Task: estimate the r2SCAN on HSE06 geometries result for a substitutional rhodium impurity at the silicon site (RhSi) in 3C-carborundum (3C polytype, charge -1, spin 1, about Cs symmetry, nucleus: C with 3 Si at 1.84 to 1.87 Å and 1 Rh at 2.02 Å, 2.02 Å from the atom with the most spin, the higher in isotropic coupling's size of 2 such) (remark: the ground state is unsure; in a test radical the isotropic part was over 25% off the all-electron value).
Answer: isotropic ¹³C hyperfine coupling a 4.91 MHz and axial ¹³C hyperfine coupling b (A∥ = a + 2b) 4.78 MHz